a fit to the RPA's screening (on r2SCAN's bands) run on K₃GeTe₃ (C2/c) finished: inverse range of the screening = 1.09 Å⁻¹
a fit to the RPA's screening (on r2SCAN's bands) run on barium gold tin sulfide (BaAu₂SnS₄) (C222₁) finished: inverse range of the screening = 1.25 Å⁻¹
a fit to the RPA's screening (on r2SCAN's bands) run on strontium tin oxide (SrSn₂O₃) (Pcca) finished: inverse range of the screening = 1.19 Å⁻¹
a fit to the RPA's screening (on r2SCAN's bands) run on Ca2In2S5 (P-3m1) finished: inverse range of the screening = 1.23 Å⁻¹
a fit to the RPA's screening (on r2SCAN's bands) run on Ag₂HgSiTeSe₃ (Cm) finished: inverse range of the screening = 1.20 Å⁻¹
a fit to the RPA's screening (on r2SCAN's bands) run on zinc beryllium oxide (Zn₃BeO₄) (I4̄2m) finished: inverse range of the screening = 1.45 Å⁻¹
a fit to the RPA's screening (on r2SCAN's bands) run on strontium tungsten nitride (SrWN₃) (P1) finished: inverse range of the screening = 1.37 Å⁻¹
a fit to the RPA's screening (on r2SCAN's bands) run on silver zinc gallium telluride (AgZnGaTe₃) (I4̄2d) finished: inverse range of the screening = 1.16 Å⁻¹